Simulation summary

amorphous SiO2 with 4.1 OH per nm², reaction O-[C4H12NSi]* + Hf(MeCp)2Me2 → O-Hf(MeCp)2Me* + [C4H12NSi]Me (Hf(MeCp)2Me2 = dimethylbis(methylcyclopentadienyl)hafnium) at a full inhibitor layer of bis(dimethylamino)dimethylsilane (bound by SiMe2(NMe2)2 + H* → SiC4H12N* + C2H7N; 2.1 per nm²), 1.45 nm² cell, gas at 10 Pa | transition-state theory on HSE06-D3(BJ)//r²SCAN+rVV10 (remark: not checked against measurements; a higher saddle may lie on the way; from a constrained structure, not a true saddle; one patch of a glass that a learned potential made; the slab has a lower form; with estimated vibrations) | log10 of the site-normalised net rate (s⁻¹) at 150 °C, parallel reactions not considered -26.4 | log10 of the site-normalised net rate (s⁻¹) at 250 °C, parallel reactions not considered -22.0 | log10 of the site-normalised net rate (s⁻¹) at 350 °C, parallel reactions not considered -18.9